Compound & Case & Method & Remark & one-third of the trace of the ¹⁷O hyperfine tensor [MHz] & Principal ¹⁷O hyperfine coupling constant of smallest magnitude [MHz] & ¹⁷O HFC tensor principal value of intermediate magnitude [MHz] & ¹⁷O hyperfine coupling Azz (largest-magnitude principal value) [MHz] \\
\hline
amorphous InGaZnO4 with a low mass density of 4.75 g cm⁻³ & O atom (neighbours Ga at 1.84 Å (which has 4 O), Ga at 1.88 Å (3 O), In at 2.16 Å (5 O); 2.53 Å from the defect) at an O vacancy holding one H (charge 0; as H on metal; the missing O was bonded to 2 In and 1 Ga; nearest metals Ga at 1.8 Å, In at 2.2 Å, In at 2.4 Å, Ga at 3.3 Å and Zn at 3.3 Å) & r2SCAN & not checked against measurements; a learned potential made the glass; it may ionize in a larger cell; this form is never the stable one in HSE06 & -181 & -171 & -173 & -200 \\